Calculated properties

| crystal | symmetry | system | theory | remark | result | experiment |
|---|---|---|---|---|---|---|
| Ga1 In1 Mn1 Te4 | No. 82 | keeping the MgInGaTe₄ lattice | PET-OMat-S (machine-learned potential) | - | lowest ω_opt(Γ) (< 0 if imaginary) 48.99 cm^-1 | - |
| Hf1 Mo1 Rh1 Zr1 | No. 99 | at 9 GPa | PET-OMat-S (machine-learned potential) | - | lowest ω_opt(Γ) (< 0 if imaginary) 99.35 cm^-1 | - |
| copper(I) tetracyanoborate | No. 215 | - | r2SCAN+D4 | - | lowest ω_opt(Γ) (< 0 if imaginary) 78.38 cm^-1; orientationally averaged electronic relative permittivity ε_r,∞ 3.140; direction-averaged n(0) 1.772; optical anisotropy Δn (n_e − n_o) 0.000 | - |
| Al2 As2 In3 P3 | No. 44 | +1% biaxial strain parallel to (001) | PET-MAD-S 1.6 (machine-learned potential) | - | lowest ω_opt(Γ) (< 0 if imaginary) 49.47 cm^-1 | - |
| Al1 Fe1 Mn1 W1 | No. 216 | - | optB88-vdW | - | lowest ω_opt(Γ) (< 0 if imaginary) 175.2 cm^-1 | - |
| kesterite-type CZTSe | - | uniaxially strained by -3% along [001] | GGA-PBEsol | - | lowest ω_opt(Γ) (< 0 if imaginary) 55.88 cm^-1; mean κ_lat (T = 300 K) 7.126 W m⁻¹ K⁻¹; κ_ph(300 K) perpendicular to the c axis 7.264 W m⁻¹ K⁻¹; κ_L,c(300 K) 6.849 W m⁻¹ K⁻¹; average κ_L at 300 K (isotopically pure) 7.219 W m⁻¹ K⁻¹ | unstrained Cu2ZnSnSe4 (I-4): thermal conductivity 3.2 W/(m K) |
| Cl4 O2 Rb2 Ru1 | No. 139 | keeping the Cs₂RuO₂Cl₄ lattice | GGA-PBEsol | doubtful: two programs disagree under PBEsol | lowest ω_opt(Γ) (< 0 if imaginary) -112.9 cm^-1 | - |
| Ba1 F1 S1 | No. 12 | - | GGA-PBEsol | - | lowest ω_opt(Γ) (< 0 if imaginary) 70.39 cm^-1 | - |
| Mg4Zn2S4TeSe | Cm | +1.5% shear strain between [001] and [010] | r²SCAN | - | lowest ω_opt(Γ) (< 0 if imaginary) 63.21 cm^-1 | - |
| N2 O1 Ti2 | No. 12 | - | SevenNet-l3i5 (machine-learned potential) | - | lowest ω_opt(Γ) (< 0 if imaginary) 125.9 cm^-1 | - |
| Au1 Li1 P2 | No. 8 | - | MACE-MPA-0 (machine-learned potential) | - | lowest ω_opt(Γ) (< 0 if imaginary) 104.9 cm^-1 | - |
| Ag1 Hg1 Li1 S4 Si1 | No. 82 | - | SevenNet-l3i5 (machine-learned potential) | - | lowest ω_opt(Γ) (< 0 if imaginary) 35.42 cm^-1 | - |
| Be1 F1 H1 | No. 24 | -3% biaxial strain parallel to (100) | GGA-PBEsol | - | lowest ω_opt(Γ) (< 0 if imaginary) 130.6 cm^-1; orientationally averaged electronic relative permittivity ε_r,∞ 2.226; direction-averaged n(0) 1.492 | - |
| Al5 As3 O3 | No. 25 | - | HSE | - | lowest ω_opt(Γ) (< 0 if imaginary) 72.16 cm^-1 | - |
| C1 Ge3 Sn4 | No. 156 | - | GGA-PBEsol | - | lowest ω_opt(Γ) (< 0 if imaginary) 22.21 cm^-1 | - |
| NbAg4 | I4/m | -3% biaxial strain in the (001) plane | DFT-LDA | - | lowest ω_opt(Γ) (< 0 if imaginary) 132.6 cm^-1 | - |
| Ag1 Cu1 Li1 | No. 44 | - | GGA-PBEsol | - | lowest ω_opt(Γ) (< 0 if imaginary) 107.5 cm^-1; EPC constant λ 0.213; mean free path of electrons at 300 K 22.78 nm | - |
| Al3 Ga1 La1 | No. 107 | - | PET-MAD-S 1.6 (machine-learned potential) | - | lowest ω_opt(Γ) (< 0 if imaginary) 85.81 cm^-1 | - |
| Br5 Cs2 I1 Zr1 | No. 107 | - | SevenNet-l3i5 (machine-learned potential) | - | lowest ω_opt(Γ) (< 0 if imaginary) 19.99 cm^-1 | - |
| F4 In2 Sn1 | No. 139 | - | r2SCAN+rVV10 | - | lowest ω_opt(Γ) (< 0 if imaginary) -51.16 cm^-1 | - |
| Co1 Ir1 V1 | No. 194 | -0.75% biaxial strain parallel to (0001) | MACE-MPA-0 (machine-learned potential) | - | lowest ω_opt(Γ) (< 0 if imaginary) 100.8 cm^-1 | - |
| Hf2TaS3Te3 | P3m1 | - | r2SCAN+rVV10 | - | lowest ω_opt(Γ) (< 0 if imaginary) 17.83 cm^-1 | - |
| Hf2 Rh9 Ti1 | No. 164 | - | GGA-PBEsol | - | lowest ω_opt(Γ) (< 0 if imaginary) 91.36 cm^-1 | - |
| Ag1 C2 K1 | No. 123 | -0.75% biaxial strain parallel to (110) | GGA-PBEsol | - | lowest ω_opt(Γ) (< 0 if imaginary) 63.08 cm^-1 | - |